Relaxed structures from a DFT study of interstitial H near the interface of h-BN on monolayer WSe2

They can include metastable forms and reference structures, such as a clean host or a free molecule. Learned potentials proposed many of the starting structures, and made any amorphous part.

A periodic cell (B84HN84Se32W16, charge -1), relaxed in r2SCAN+rVV10:
217
Lattice="13.1978 0 0 0 11.4296 0 0 0 16.7688" pbc="T T T"
Se 1.58 1.252 1.571
Se 4.876 1.256 1.576
Se 8.177 1.254 1.576
Se 11.477 1.255 1.573
Se 3.235 4.108 1.57
Se 6.526 4.106 1.574
Se 9.829 4.107 1.574
Se 13.123 4.104 1.568
Se 1.577 6.974 1.568
Se 4.877 6.967 1.568
Se 8.176 6.965 1.568
Se 11.478 6.966 1.567
Se 3.225 9.824 1.574
Se 6.526 9.828 1.57
Se 9.831 9.826 1.568
Se 13.132 9.825 1.571
W 3.23 0.299 3.24
W 6.527 0.3 3.239
W 9.829 0.298 3.238
W 13.126 0.3 3.238
W 1.581 3.162 3.231
W 8.178 3.159 3.241
W 11.477 3.156 3.248
W 3.224 6.013 3.229
W 6.528 6.013 3.235
W 9.827 6.015 3.234
W 13.132 6.011 3.228
W 1.579 8.874 3.248
W 4.879 8.873 3.236
W 8.179 8.873 3.233
W 11.48 8.873 3.234
W 4.881 3.158 3.25
Se 4.878 1.249 4.909
Se 11.476 1.248 4.907
Se 1.578 1.256 4.9
Se 8.178 1.251 4.902
Se 3.225 4.114 4.904
Se 6.531 4.114 4.908
Se 9.825 4.115 4.906
Se 13.131 4.112 4.903
Se 1.577 6.962 4.903
Se 4.875 6.966 4.897
Se 8.177 6.968 4.898
Se 11.479 6.966 4.896
Se 3.233 9.825 4.906
Se 6.529 9.823 4.9
Se 9.829 9.821 4.899
Se 13.123 9.827 4.905
N 10.545 0.449 8.349
B 8.189 5.076 8.348
B 7.718 7.524 8.349
N 9.132 7.797 8.349
B 9.603 9.158 8.347
N 11.018 9.429 8.347
B 7.246 9.974 8.349
N 8.66 10.246 8.349
B 11.489 10.79 8.347
N 6.303 11.063 8.349
B 2.532 0.177 8.37
B 9.131 0.177 8.362
N 3.946 0.449 8.356
B 0.177 0.994 8.368
B 6.776 0.994 8.364
N 1.59 1.266 8.391
N 8.189 1.266 8.384
B 4.418 1.81 8.358
B 11.018 1.81 8.353
N 5.833 2.083 8.356
N 12.432 2.083 8.357
B 2.062 2.626 8.374
B 8.661 2.626 8.365
N 3.476 2.898 8.363
N 10.075 2.898 8.354
B 6.304 3.443 8.355
B 12.903 3.443 8.36
N 1.12 3.715 8.361
N 7.719 3.715 8.352
B 3.946 4.259 8.362
B 10.546 4.259 8.355
N 5.36 4.531 8.359
N 11.959 4.531 8.36
B 1.59 5.075 8.361
N 3.004 5.348 8.362
N 9.603 5.348 8.351
B 5.831 5.892 8.368
B 12.431 5.892 8.372
N 0.647 6.163 8.361
N 7.246 6.164 8.351
B 3.476 6.709 8.373
B 10.075 6.709 8.364
N 4.89 6.98 8.389
N 11.489 6.981 8.387
B 1.119 7.524 8.36
N 2.533 7.797 8.36
B 5.361 8.34 8.366
B 11.96 8.34 8.365
N 0.176 8.612 8.357
N 6.775 8.612 8.351
B 3.004 9.158 8.357
N 4.419 9.429 8.353
B 0.647 9.974 8.355
N 2.061 10.246 8.358
B 4.889 10.79 8.35
N 12.902 11.063 8.352
N 2.53 0.18 11.629
N 9.129 0.18 11.613
B 3.944 0.453 11.634
B 10.544 0.452 11.618
N 0.173 0.997 11.626
N 6.772 0.996 11.621
B 1.588 1.27 11.64
B 8.186 1.268 11.62
N 4.416 1.813 11.635
N 11.014 1.813 11.621
B 5.829 2.085 11.631
B 12.43 2.086 11.636
N 2.059 2.63 11.647
N 8.657 2.629 11.62
B 10.072 2.902 11.627
N 6.301 3.445 11.627
N 12.9 3.446 11.644
B 7.714 3.717 11.625
N 3.944 4.262 11.648
N 10.543 4.262 11.629
B 5.356 4.534 11.64
B 11.958 4.534 11.645
N 8.186 5.078 11.62
B 9.6 5.35 11.627
N 5.829 5.895 11.628
N 12.428 5.895 11.643
B 7.242 6.166 11.624
N 3.473 6.711 11.646
N 10.071 6.711 11.621
B 4.885 6.983 11.638
B 11.487 6.982 11.634
N 1.116 7.528 11.643
N 7.715 7.527 11.616
B 2.53 7.799 11.647
B 9.129 7.799 11.618
N 5.358 8.344 11.625
N 11.957 8.344 11.622
B 0.174 8.615 11.635
B 6.771 8.616 11.621
N 3.002 9.161 11.632
N 9.601 9.16 11.612
B 4.415 9.432 11.631
B 11.015 9.432 11.618
N 0.645 9.977 11.623
N 7.244 9.977 11.616
B 2.059 10.249 11.631
B 8.658 10.249 11.615
N 4.887 10.793 11.625
N 11.486 10.793 11.613
B 6.301 11.065 11.623
B 12.901 11.066 11.623
B 3.472 2.902 11.65
B 1.117 3.72 11.662
N 1.587 5.079 11.651
B 2.999 5.35 11.663
B 0.646 6.166 11.66
B 0.174 0.99 14.85
N 1.586 1.256 14.833
N 4.893 6.979 14.836
N 11.483 6.981 14.832
B 11.958 8.337 14.849
B 2.526 0.172 14.87
B 9.128 0.176 14.869
N 3.943 0.445 14.901
N 10.54 0.446 14.872
B 6.771 0.994 14.882
N 8.186 1.264 14.854
B 4.409 1.813 14.914
B 11.018 1.807 14.873
N 5.83 2.081 14.896
N 12.426 2.074 14.86
B 2.046 2.63 14.917
B 8.662 2.625 14.876
N 3.473 2.895 14.944
N 10.073 2.895 14.889
B 6.302 3.443 14.882
B 12.916 3.438 14.926
N 7.719 3.713 14.885
B 3.939 4.27 14.931
B 10.554 4.259 14.908
N 5.366 4.529 14.866
N 11.958 4.529 14.942
B 8.191 5.074 14.886
N 9.603 5.347 14.892
B 5.831 5.889 14.856
B 12.443 5.896 14.915
N 7.248 6.162 14.872
B 3.473 6.689 14.919
B 10.076 6.708 14.863
B 1.108 7.508 14.925
B 7.717 7.523 14.875
N 2.531 7.792 14.941
N 9.13 7.797 14.872
B 5.358 8.335 14.868
N 0.17 8.613 14.856
N 6.774 8.611 14.877
B 2.998 9.145 14.907
B 9.6 9.156 14.874
N 4.416 9.426 14.897
N 11.012 9.429 14.865
B 0.642 9.967 14.864
B 7.242 9.972 14.886
N 2.057 10.24 14.881
N 8.656 10.245 14.88
B 4.883 10.787 14.901
B 11.485 10.787 14.869
N 6.3 11.061 14.895
N 12.897 11.058 14.86
N 1.111 3.692 14.983
N 3.022 5.348 14.988
N 0.632 6.175 14.984
B 1.587 5.071 15.401
H 1.584 5.07 16.679

A periodic cell (B84HN84Se32W16, charge -1), relaxed in r2SCAN+rVV10:
217
Lattice="13.1978 0 0 0 11.4296 0 0 0 16.7688" pbc="T T T"
Se 1.991 0.833 1.584
Se 5.283 0.823 1.578
Se 8.591 0.82 1.574
Se 11.892 0.823 1.579
Se 0.347 3.67 1.584
Se 3.625 3.675 1.583
Se 6.929 3.674 1.575
Se 10.243 3.68 1.576
Se 1.987 6.532 1.58
Se 5.285 6.531 1.576
Se 8.587 6.534 1.57
Se 11.896 6.531 1.576
Se 0.342 9.4 1.577
Se 3.631 9.395 1.578
Se 6.934 9.398 1.573
Se 10.238 9.391 1.573
W 5.283 2.728 3.248
W 8.588 2.726 3.239
W 11.888 2.728 3.249
W 3.64 5.581 3.249
W 6.94 5.581 3.238
W 10.239 5.586 3.239
W 1.987 8.44 3.246
W 5.288 8.44 3.24
W 8.586 8.44 3.236
W 11.889 8.44 3.24
W 3.637 11.297 3.25
W 6.94 11.301 3.241
W 10.239 11.296 3.241
W 1.989 2.726 3.261
W 0.34 5.578 3.251
W 0.344 11.301 3.25
Se 1.992 0.816 4.922
Se 5.29 0.82 4.91
Se 8.591 0.821 4.904
Se 11.885 0.82 4.91
Se 0.332 3.677 4.922
Se 3.641 3.683 4.921
Se 6.937 3.678 4.905
Se 10.233 3.684 4.906
Se 1.989 6.536 4.912
Se 5.294 6.535 4.906
Se 8.587 6.537 4.903
Se 11.887 6.536 4.907
Se 0.336 9.394 4.909
Se 3.637 9.388 4.909
Se 6.938 9.396 4.902
Se 10.233 9.389 4.902
N 10.425 0.572 8.347
N 5.24 4.654 8.35
N 11.839 4.654 8.349
N 9.483 5.47 8.345
N 7.125 6.287 8.344
N 9.011 7.92 8.342
N 8.54 10.369 8.342
N 6.184 11.185 8.35
B 2.412 0.3 8.364
B 9.011 0.3 8.352
N 3.826 0.572 8.354
B 0.056 1.117 8.362
B 6.654 1.117 8.356
N 1.469 1.389 8.38
N 8.068 1.389 8.368
B 4.297 1.933 8.363
B 10.897 1.933 8.357
N 5.712 2.205 8.351
N 12.311 2.205 8.353
B 1.941 2.749 8.388
B 8.54 2.749 8.374
N 3.355 3.02 8.382
N 9.954 3.02 8.371
B 6.184 3.566 8.358
B 12.783 3.566 8.363
N 0.999 3.838 8.383
N 7.598 3.838 8.372
B 3.826 4.381 8.364
B 10.426 4.381 8.355
B 1.47 5.198 8.364
B 8.069 5.198 8.353
N 2.884 5.47 8.356
B 5.711 6.015 8.355
B 12.31 6.015 8.357
N 0.526 6.287 8.351
B 3.355 6.831 8.358
B 9.954 6.831 8.351
N 4.768 7.104 8.37
N 11.367 7.104 8.368
B 0.998 7.647 8.358
B 7.597 7.647 8.35
N 2.412 7.92 8.351
B 5.24 8.464 8.375
B 11.839 8.464 8.374
N 0.055 8.735 8.373
N 6.654 8.735 8.368
B 2.884 9.281 8.36
B 9.483 9.281 8.351
N 4.299 9.553 8.375
N 10.897 9.553 8.37
B 0.527 10.096 8.36
B 7.126 10.096 8.354
N 1.941 10.369 8.352
B 4.769 10.913 8.36
B 11.368 10.913 8.356
N 12.783 11.185 8.352
N 2.413 0.303 11.637
N 9.011 0.302 11.619
B 3.825 0.576 11.641
B 10.426 0.575 11.625
N 0.055 1.119 11.637
N 6.654 1.119 11.622
B 8.068 1.391 11.623
N 4.298 1.935 11.637
N 10.896 1.935 11.625
B 5.71 2.207 11.633
B 12.312 2.208 11.64
N 1.941 2.752 11.64
N 8.54 2.752 11.618
B 9.954 3.024 11.624
N 6.183 3.568 11.622
N 12.782 3.568 11.636
B 7.596 3.84 11.621
N 3.826 4.385 11.636
N 10.425 4.384 11.619
B 5.239 4.656 11.632
B 11.841 4.656 11.63
N 1.47 5.201 11.635
N 8.069 5.201 11.615
B 2.883 5.472 11.639
B 9.483 5.472 11.618
N 5.712 6.018 11.62
N 12.311 6.017 11.62
B 0.528 6.289 11.63
B 7.125 6.289 11.62
N 3.355 6.834 11.625
N 9.954 6.834 11.613
B 4.769 7.106 11.626
B 11.369 7.105 11.618
N 0.999 7.651 11.619
N 7.597 7.65 11.616
B 2.413 7.923 11.626
B 9.012 7.922 11.617
N 5.241 8.467 11.621
N 11.84 8.467 11.614
B 0.057 8.739 11.621
B 6.654 8.739 11.622
N 2.884 9.283 11.623
N 9.483 9.283 11.615
B 4.298 9.556 11.628
B 10.898 9.556 11.618
N 0.527 10.1 11.621
N 7.126 10.099 11.62
B 1.942 10.373 11.633
B 8.54 10.372 11.62
N 4.769 10.916 11.628
N 11.368 10.916 11.62
B 6.182 11.188 11.627
B 12.783 11.19 11.631
B 1.471 1.394 11.655
B 3.353 3.024 11.655
B 1 3.839 11.654
B 11.844 8.461 14.849
N 0.058 8.73 14.843
B 0.533 10.091 14.85
B 2.405 0.304 14.89
B 9.021 0.3 14.89
N 3.832 0.569 14.926
N 10.433 0.57 14.898
B 0.079 1.111 14.894
B 6.662 1.117 14.875
N 1.47 1.366 14.906
N 8.079 1.387 14.868
B 4.299 1.944 14.89
B 10.915 1.933 14.901
N 5.728 2.203 14.856
N 12.319 2.203 14.929
B 8.552 2.748 14.861
N 3.383 3.021 14.9
N 9.963 3.019 14.87
B 6.193 3.563 14.853
B 12.804 3.571 14.894
N 0.993 3.849 14.91
N 7.61 3.837 14.851
B 3.834 4.361 14.887
B 10.435 4.381 14.869
N 5.256 4.654 14.854
N 11.841 4.656 14.858
B 1.467 5.181 14.893
B 8.076 5.197 14.875
N 2.891 5.464 14.923
N 9.489 5.47 14.881
B 5.718 6.011 14.87
B 12.316 6.013 14.854
N 0.528 6.288 14.854
N 7.134 6.286 14.885
B 3.357 6.817 14.895
B 9.96 6.83 14.878
N 4.775 7.101 14.871
N 11.37 7.103 14.853
B 1.002 7.641 14.861
B 7.602 7.646 14.889
N 2.417 7.913 14.884
N 9.016 7.919 14.895
B 5.243 8.461 14.873
N 6.66 8.734 14.877
B 2.887 9.274 14.871
B 9.489 9.28 14.885
N 4.304 9.549 14.875
N 10.901 9.55 14.858
B 7.13 10.096 14.893
N 1.946 10.357 14.854
N 8.546 10.368 14.898
B 4.769 10.916 14.902
B 11.377 10.91 14.871
N 6.19 11.183 14.899
N 12.785 11.176 14.855
B 1.95 2.745 15.329
H 1.958 2.743 16.589

A periodic cell (B84HN84Se32W16, net moment 1 μB), relaxed in r2SCAN+rVV10:
217
Lattice="13.1978 0 0 0 11.4296 0 0 0 16.7688" pbc="T T T"
H 2.384 4.208 0.46
Se 3.443 3.603 1.456
Se 1.871 0.69 1.566
Se 5.175 0.717 1.596
Se 8.467 0.701 1.595
Se 11.759 0.701 1.577
Se 6.803 3.541 1.599
Se 0.192 3.556 1.573
Se 10.106 3.559 1.584
Se 1.856 6.437 1.567
Se 5.182 6.42 1.566
Se 8.464 6.41 1.583
Se 11.761 6.416 1.575
Se 0.212 9.28 1.576
Se 3.518 9.279 1.577
Se 6.82 9.281 1.582
Se 10.112 9.271 1.581
W 1.867 2.611 3.212
W 11.758 2.603 3.247
W 0.218 5.464 3.234
W 3.513 5.465 3.209
W 6.811 5.454 3.245
W 10.119 5.462 3.247
W 1.865 8.329 3.241
W 5.168 8.319 3.239
W 8.466 8.318 3.246
W 11.766 8.32 3.243
W 0.219 11.184 3.239
W 3.522 11.186 3.243
W 5.207 2.581 3.313
W 8.471 2.608 3.261
W 6.818 11.173 3.259
W 10.121 11.173 3.25
Se 1.871 0.711 4.896
Se 5.172 0.675 4.945
Se 8.474 0.694 4.92
Se 11.771 0.7 4.913
Se 0.226 3.554 4.896
Se 3.512 3.565 4.881
Se 6.836 3.564 4.945
Se 10.124 3.564 4.919
Se 1.875 6.412 4.894
Se 5.157 6.41 4.896
Se 8.464 6.413 4.909
Se 11.774 6.414 4.907
Se 0.218 9.281 4.906
Se 3.514 9.272 4.903
Se 6.816 9.263 4.913
Se 10.116 9.265 4.912
B 2.447 0.335 8.348
N 3.861 0.606 8.348
B 0.091 1.151 8.344
N 5.747 2.239 8.347
N 12.346 2.24 8.339
B 12.818 3.6 8.344
B 3.862 4.415 8.346
N 5.276 4.688 8.341
N 11.875 4.688 8.341
B 1.506 5.233 8.341
N 2.92 5.505 8.335
N 9.519 5.505 8.348
B 12.346 6.05 8.347
N 0.562 6.321 8.339
B 3.391 6.866 8.34
B 1.034 7.682 8.347
N 2.448 7.954 8.334
N 9.047 7.954 8.347
B 2.92 9.315 8.344
B 0.563 10.13 8.35
N 1.977 10.403 8.338
N 12.818 11.219 8.342
B 9.046 0.335 8.359
N 10.46 0.606 8.352
B 6.691 1.151 8.356
N 1.505 1.424 8.358
N 8.104 1.424 8.375
B 4.333 1.967 8.352
B 10.932 1.967 8.357
B 1.977 2.784 8.361
B 8.576 2.784 8.38
N 3.391 3.055 8.365
N 9.99 3.055 8.381
B 6.22 3.6 8.353
N 1.035 3.873 8.355
N 7.634 3.873 8.374
B 10.461 4.415 8.357
B 8.104 5.233 8.357
B 5.747 6.05 8.35
N 7.161 6.321 8.351
B 9.99 6.866 8.351
N 4.804 7.139 8.36
N 11.403 7.139 8.364
B 7.632 7.682 8.359
B 5.276 8.499 8.37
B 11.875 8.499 8.369
N 0.091 8.77 8.37
N 6.69 8.77 8.38
B 9.519 9.315 8.354
N 4.334 9.587 8.362
N 10.933 9.587 8.365
B 7.162 10.13 8.362
N 8.576 10.403 8.352
B 4.805 10.948 8.353
B 11.404 10.948 8.352
N 6.22 11.219 8.352
N 2.443 0.341 11.613
N 9.042 0.341 11.628
B 3.857 0.613 11.615
B 10.456 0.613 11.625
N 0.086 1.157 11.614
N 6.685 1.157 11.624
B 1.5 1.429 11.61
B 8.1 1.429 11.627
N 4.329 1.973 11.613
N 10.928 1.973 11.622
B 5.743 2.246 11.618
B 12.341 2.246 11.615
N 1.972 2.79 11.606
N 8.571 2.79 11.626
B 3.386 3.062 11.607
B 9.985 3.062 11.623
N 6.214 3.606 11.619
N 12.813 3.606 11.611
B 1.029 3.878 11.606
B 7.628 3.878 11.623
N 3.857 4.423 11.607
N 10.456 4.423 11.621
B 5.271 4.695 11.613
B 11.87 4.695 11.615
N 1.5 5.239 11.604
N 8.099 5.239 11.624
B 2.915 5.511 11.605
B 9.514 5.511 11.623
N 5.743 6.055 11.616
N 12.342 6.055 11.614
B 0.558 6.328 11.609
B 7.157 6.328 11.621
N 3.386 6.872 11.608
N 9.985 6.872 11.623
B 4.8 7.144 11.614
B 11.399 7.144 11.619
N 1.029 7.688 11.611
N 7.628 7.688 11.625
B 2.443 7.96 11.611
B 9.042 7.96 11.625
N 5.271 8.505 11.619
N 11.87 8.505 11.62
B 0.086 8.777 11.615
B 6.685 8.777 11.623
N 2.914 9.321 11.614
N 9.513 9.321 11.627
B 4.329 9.593 11.617
B 10.928 9.593 11.624
N 0.558 10.138 11.616
N 7.157 10.138 11.627
B 1.972 10.41 11.614
B 8.571 10.41 11.628
N 4.8 10.954 11.62
N 11.399 10.954 11.623
B 6.214 11.226 11.624
B 12.813 11.226 11.618
B 1.971 2.79 14.834
N 3.386 3.062 14.835
N 1.029 3.879 14.834
B 3.859 4.423 14.844
B 1.5 5.24 14.848
N 2.915 5.512 14.849
B 2.443 0.341 14.88
B 9.041 0.341 14.903
N 3.857 0.613 14.889
N 10.456 0.613 14.903
B 0.086 1.157 14.883
B 6.686 1.158 14.9
N 1.5 1.43 14.858
N 8.099 1.43 14.889
B 4.329 1.973 14.873
B 10.927 1.974 14.89
N 5.742 2.246 14.894
N 12.342 2.246 14.889
B 8.571 2.79 14.881
N 9.985 3.062 14.873
B 6.215 3.607 14.886
B 12.812 3.607 14.87
N 7.629 3.879 14.885
B 10.456 4.422 14.889
N 5.271 4.695 14.875
N 11.87 4.695 14.886
B 8.1 5.239 14.897
N 9.514 5.511 14.904
B 5.742 6.057 14.878
B 12.341 6.056 14.877
N 0.557 6.328 14.868
N 7.156 6.328 14.896
B 3.387 6.873 14.866
B 9.985 6.872 14.899
N 4.8 7.145 14.863
N 11.399 7.145 14.877
B 1.029 7.689 14.871
B 7.628 7.689 14.895
N 2.443 7.961 14.882
N 9.042 7.961 14.91
B 5.272 8.506 14.87
B 11.87 8.505 14.873
N 0.087 8.777 14.863
N 6.686 8.777 14.875
B 2.916 9.322 14.886
B 9.514 9.322 14.904
N 4.33 9.594 14.878
N 10.929 9.594 14.887
B 0.558 10.137 14.885
B 7.157 10.137 14.898
N 1.972 10.41 14.893
N 8.571 10.41 14.911
B 4.801 10.954 14.893
B 11.399 10.954 14.898
N 6.215 11.226 14.906
N 12.814 11.226 14.897

A periodic cell (B84HN84Se32W16, net moment 1 μB), relaxed in r2SCAN+rVV10:
217
Lattice="13.1978 0 0 0 11.4296 0 0 0 16.7688" pbc="T T T"
H 1.464 5.23 0.467
Se 1.456 6.453 1.467
Se 1.455 0.813 1.595
Se 4.755 0.818 1.59
Se 8.053 0.816 1.59
Se 11.355 0.818 1.589
Se 3.114 3.66 1.582
Se 6.405 3.674 1.583
Se 9.699 3.677 1.582
Se 12.992 3.658 1.582
Se 4.762 6.541 1.573
Se 8.055 6.539 1.58
Se 11.345 6.54 1.573
Se 3.088 9.391 1.605
Se 6.396 9.398 1.587
Se 9.708 9.395 1.587
Se 13.016 9.395 1.603
W 1.455 2.725 3.248
W 3.102 5.582 3.22
W 6.405 5.582 3.243
W 9.705 5.583 3.242
W 13.008 5.581 3.22
W 8.053 8.443 3.247
W 11.361 8.438 3.25
W 4.761 2.724 3.255
W 8.053 2.726 3.251
W 11.346 2.724 3.254
W 4.747 8.438 3.251
W 1.453 8.489 3.316
W 3.111 11.303 3.265
W 6.403 11.3 3.255
W 9.707 11.299 3.255
W 12.999 11.304 3.264
Se 1.455 0.828 4.924
Se 4.762 0.829 4.926
Se 8.054 0.819 4.919
Se 11.349 0.829 4.925
Se 3.102 3.693 4.907
Se 6.406 3.683 4.916
Se 9.699 3.687 4.915
Se 13.002 3.69 4.905
Se 1.456 6.535 4.891
Se 4.747 6.527 4.903
Se 8.056 6.537 4.908
Se 11.36 6.528 4.902
Se 3.123 9.409 4.947
Se 6.402 9.391 4.914
Se 9.704 9.388 4.913
Se 12.981 9.413 4.948
N 12.467 2.202 8.35
B 12.939 3.563 8.347
N 1.156 3.835 8.348
B 3.983 4.379 8.349
N 5.397 4.652 8.349
N 11.996 4.652 8.348
B 1.626 5.196 8.345
N 3.041 5.468 8.336
N 9.639 5.468 8.339
N 2.569 7.917 8.348
N 6.34 11.183 8.347
N 12.939 11.183 8.347
B 2.569 0.298 8.372
B 9.168 0.298 8.373
N 3.982 0.569 8.373
N 10.581 0.569 8.374
B 0.213 1.114 8.358
B 6.812 1.114 8.359
N 1.627 1.387 8.38
N 8.225 1.387 8.382
B 4.454 1.93 8.365
B 11.053 1.93 8.366
N 5.869 2.202 8.352
B 2.098 2.746 8.366
B 8.697 2.746 8.37
N 3.513 3.018 8.367
N 10.111 3.018 8.37
B 6.34 3.563 8.35
N 7.754 3.835 8.353
B 10.582 4.379 8.351
B 8.225 5.196 8.351
B 5.868 6.013 8.364
B 12.467 6.013 8.362
N 0.683 6.284 8.362
N 7.282 6.284 8.367
B 3.512 6.829 8.351
B 10.111 6.829 8.353
N 4.926 7.102 8.373
N 11.525 7.102 8.373
B 1.155 7.644 8.361
B 7.754 7.644 8.364
N 9.168 7.917 8.351
B 5.398 8.461 8.37
B 11.997 8.461 8.369
N 0.213 8.733 8.373
N 6.812 8.733 8.373
B 3.041 9.278 8.354
B 9.639 9.278 8.354
N 4.455 9.55 8.359
N 11.054 9.55 8.357
B 0.684 10.094 8.358
B 7.283 10.094 8.358
N 2.097 10.367 8.358
N 8.696 10.367 8.357
B 4.926 10.911 8.358
B 11.524 10.911 8.358
N 2.566 0.302 11.624
N 9.165 0.302 11.632
B 3.98 0.574 11.625
B 10.579 0.574 11.628
N 0.209 1.118 11.622
N 6.808 1.118 11.63
B 1.623 1.39 11.62
B 8.222 1.39 11.63
N 4.451 1.935 11.623
N 11.05 1.935 11.625
B 5.865 2.207 11.626
B 12.464 2.207 11.62
N 2.095 2.751 11.615
N 8.694 2.751 11.628
B 3.509 3.023 11.617
B 10.107 3.023 11.624
N 6.337 3.567 11.624
N 12.936 3.567 11.614
B 1.152 3.839 11.612
B 7.751 3.84 11.626
N 3.98 4.384 11.616
N 10.579 4.384 11.621
B 5.394 4.656 11.62
B 11.993 4.656 11.616
N 1.623 5.2 11.61
N 8.222 5.2 11.625
B 3.037 5.472 11.613
B 9.636 5.472 11.623
N 5.865 6.016 11.622
N 12.464 6.016 11.614
B 0.68 6.289 11.612
B 7.279 6.289 11.625
N 3.509 6.833 11.616
N 10.107 6.833 11.623
B 4.923 7.105 11.621
B 11.521 7.105 11.62
N 1.152 7.65 11.616
N 7.751 7.649 11.628
B 2.566 7.922 11.617
B 9.165 7.922 11.627
N 5.394 8.466 11.626
N 11.993 8.466 11.622
B 0.209 8.738 11.62
B 6.808 8.738 11.629
N 3.037 9.282 11.623
N 9.636 9.282 11.63
B 4.451 9.554 11.626
B 11.05 9.554 11.627
N 0.681 10.099 11.623
N 7.279 10.099 11.632
B 2.095 10.371 11.623
B 8.694 10.371 11.631
N 4.923 10.915 11.629
N 11.522 10.915 11.628
B 6.337 11.187 11.631
B 12.936 11.187 11.625
N 1.153 3.836 14.847
B 1.624 5.197 14.846
N 0.681 6.287 14.838
B 2.567 0.299 14.886
B 9.165 0.299 14.896
N 3.98 0.571 14.888
N 10.579 0.571 14.891
B 0.211 1.116 14.891
B 6.81 1.116 14.907
N 1.624 1.388 14.867
N 8.223 1.389 14.886
B 4.452 1.931 14.886
B 11.051 1.931 14.888
N 5.866 2.204 14.906
N 12.465 2.204 14.89
B 2.096 2.747 14.857
B 8.695 2.748 14.89
N 3.51 3.02 14.864
N 10.109 3.02 14.883
B 6.338 3.565 14.901
B 12.936 3.564 14.87
N 7.752 3.837 14.903
B 3.982 4.38 14.873
B 10.58 4.381 14.892
N 5.395 4.653 14.89
N 11.994 4.654 14.877
B 8.223 5.197 14.902
N 3.039 5.47 14.865
N 9.637 5.47 14.909
B 5.866 6.014 14.878
B 12.464 6.015 14.855
N 7.28 6.286 14.886
B 3.511 6.831 14.869
B 10.109 6.831 14.895
N 4.924 7.103 14.864
N 11.523 7.104 14.863
B 1.153 7.648 14.86
B 7.752 7.646 14.894
N 2.567 7.919 14.881
N 9.166 7.919 14.908
B 5.396 8.463 14.885
B 11.994 8.463 14.877
N 0.211 8.735 14.871
N 6.81 8.735 14.89
B 3.039 9.28 14.897
B 9.637 9.28 14.909
N 4.453 9.552 14.904
N 11.052 9.552 14.904
B 0.682 10.096 14.897
B 7.281 10.095 14.91
N 2.095 10.368 14.9
N 8.694 10.368 14.911
B 4.924 10.912 14.908
B 11.522 10.912 14.905
N 6.338 11.185 14.922
N 12.937 11.185 14.911
